We ran DFT-PBE on MnVO4 (P21/c) (+1.6% biaxial strain in the (010) plane) and found that its maximum distance from O to its first-shell neighbors is 1.985 angstrom and its out-of-plane strain ε_⊥ for the (010) orientation is -2.105 %. We ran DFT-PBEsol on sinoite (N2OSi2) (+1% uniaxial strain along [001]) and found that its maximum distance from O to its first-shell neighbors is 1.633 angstrom and its mean transverse strain ε_trans is -0.112 %.